* low-density amorphous structure of InGaZnO4 at 5.53 grams per cubic centimetre, O atom (bonded to 4 In; to 3 In without the defect; 2.91 Å from the defect) at an O vacancy holding one H (charge -1; as H on metal; the missing O was bonded to 1 In, 1 Ga and 1 Zn; nearest metals Zn at 1.8 Å, In at 2.4 Å, Ga at 2.8 Å, In at 2.9 Å and Zn at 3.0 Å): r2SCAN (remark: not checked against measurements; a learned potential made the glass; metals trap two of the electrons, and in HSE06 such forms are almost never as stable as charge +1; includes a lasting rearrangement of the glass; without the cell's charged background, about 0.2 eV higher per unit of positive charge; with the core hole its sign may differ) initial-state O 1s core-level shift (CLS) from the mean O binding energy in the defect-free film -0.03 eV, O 1s binding energy shift in the initial-state approximation, relative to the same atom without the defect 0.04 eV